Calculated properties

[r²SCAN+U] Nd4NiMn3O12 (space group P-1) (remark: without scattering by spins): κph,a (300 K, r2SCAN+U BTE) = 6.16 W m⁻¹ K⁻¹, b-axis κL at room temperature from the phonon BTE with r2SCAN+U = 4.93 W m⁻¹ K⁻¹, phonon thermal conductivity in the c direction at room temperature from the BTE with r2SCAN+U force constants = 5.92 W m⁻¹ K⁻¹, phonon thermal conductivity κph in the direction where it is highest, from the Boltzmann equation with r2SCAN+U at room temperature = 6.29 W m⁻¹ K⁻¹, r2SCAN+U BTE mean phonon thermal conductivity at room temperature neglecting phonon-isotope scattering = 5.72 W m⁻¹ K⁻¹
[r²SCAN+U] monoclinic MgRh2TiO6 (space group #7): κph,a (300 K, r2SCAN+U BTE) = 12.11 W m⁻¹ K⁻¹, b-axis κL at room temperature from the phonon BTE with r2SCAN+U = 13.15 W m⁻¹ K⁻¹, phonon thermal conductivity in the c direction at room temperature from the BTE with r2SCAN+U force constants = 10.60 W m⁻¹ K⁻¹, phonon thermal conductivity κph in the direction where it is highest, from the Boltzmann equation with r2SCAN+U at room temperature = 13.15 W m⁻¹ K⁻¹, mean free path at which the normalized cumulative κph reaches 0.5 at room temperature in r²SCAN+U BTE calculations = 47.2 nm, r2SCAN+U BTE mean phonon thermal conductivity at room temperature neglecting phonon-isotope scattering = 12.01 W m⁻¹ K⁻¹